Computed values

[DFT-r2SCAN] IrZnGa [P-62m], (10-10) surface, 14.4 Å film: work function φ = 4.63 eV